rhombohedral cesium trifluorostannate in R3m by GGA-PBE -> ρ 4.25 g/cm^3, energy relative to competing phases 31 meV per atom, cohesive energy per atom 3.96 eV atom⁻¹
triclinic Hg4Mg2Si3Te11 in P1 by r²SCAN -> ρ 5.68 g/cm^3, energy relative to competing phases 65 meV per atom, cohesive energy per atom 2.48 eV atom⁻¹
RbAlTe2 in I-4m2 by r²SCAN -> ρ 4.39 g/cm^3, energy relative to competing phases 73 meV per atom, cohesive energy per atom 3.14 eV atom⁻¹
monoclinic TlBSe2S in Cc by optB86b-vdW -> ρ 5.87 g/cm^3, energy relative to competing phases -6 meV per atom